* CsPtIO₆ (P312): r2SCAN electron effective mass m* 1.90 mₑ